DFT results

r²SCAN+rVV10 run on Mo(110)-(2×1) with 0.5 ML of O in threefold hollow sites, surface Mo atom (bonded to 2 O and 10 Mo, and to I of the adsorbate; 1.2 Å below the adsorbate-free surface's top heavy atom; one of 2 alike) beside intact adsorbed HfI4, coverage 0.89 per nm² finished: shortest Mo–O bond = 2.07 angstrom, largest bonded Mo–O distance = 2.18 angstrom, minimum bond distance r_min(Mo–Mo) = 2.58 angstrom, longest Mo–Mo bond = 3.20 angstrom, length of the Mo-I bond to the adsorbed species = 3.24 angstrom
r²SCAN+rVV10 run on (-111)-oriented monoclinic ZrO2 after surface hydroxylation (4.5 × 10¹⁴ OH/cm² in bridging sites), Mo atom (in ClMoO2; bonded to 2 O and Cl, and to 2 O of the surface) of the adsorbed product of the step O-H* + MoO2Cl2 → O-MoO2Cl* + HCl, coverage 0.75 per nm² (remark: the product may have lower forms) finished: shortest Mo–O bond = 1.75 angstrom, largest bonded Mo–O distance = 1.78 angstrom, bond distance R(Mo–Cl) = 2.28 angstrom, min. Mo-O bond length (to surface) = 1.78 angstrom, longest adsorbate–surface Mo–O bond = 2.14 angstrom, z coordinate relative to the highest non-hydrogen atom of the slab without adsorbate = 1.0 angstrom